Calculated properties

| Formula | Space group | System | Theory | E_vac − E_F [eV] |
|---|---|---|---|---|
| InNTi2 MAX phase | - | (10-10) facet, 7.9 Å film | DFT-PBEsol | 3.7 |
| monoclinic Al2Co2Ni3 | C2/m | (110) facet, 9.8 Å film | WC | 4.2 |
| orthorhombic Ir3Mg2Zr | Cmmm | (010) facet, 13.4 Å film | DFT-PBEsol | 4.5 |
| monoclinic Ir3Y | C2/m | (100) facet, 8.6 Å film | DFT-PBEsol | 4.5 |
| monoclinic S5Sc5Se | C2/m | (100) facet, 10.9 Å film | r²SCAN+SOC | 3.4 |
| trigonal CO2Zr6 | P-31m | (10-10) facet, 9.7 Å film | DFT (LDA) | 3.3 |
| tetragonal Al2LaPdPt | P4/nmm | (100) facet, 8.7 Å film | r²SCAN+SOC | 3.9 |
| orthorhombic Mo2NiRh | Pmmm | (110) facet, 11.0 Å film | DFT (LDA) | 5.2 |
| tetragonal AuCu4 | I4/mmm | (110) facet, 3.8 Å film | OFR2 | 4.9 |
| tetragonal B2Mn3 | P4/mbm | (101) facet, 7.7 Å film | DFT-PBEsol | 4.3 |
| hexagonal Al2Sr | P6/mmm | (11-20) facet, 13.9 Å film | DFT-PBEsol | 3.8 |
| V2WMo2 | R-3m | (0001) surface, 4.4 Å film | DFT-r2SCAN | 3.6 |
| cubic AlCoLiTa | F-43m | (110) facet, 8.3 Å film | DFT (LDA) | 3.6 |
| monoclinic Ni2Sc2Si | C2/c | (010) facet, 10.0 Å film | DFT-PBEsol | 3.7 |
| YNiAu | P21/c | (001) surface, 10.3 Å film | DFT (LDA) | 3.8 |
| hexagonal CInTiV | P63mc | (11-20) facet, 7.6 Å film | DFT-HSE06 | 3.5 |